Within DFT-r2SCAN, YCr2B6 [Immm] is found to have a volume of 9 Å³/atom.
Within DFT-r2SCAN, calcium thiosilicate [Fddd] is found to have a volume of 24 Å³/atom.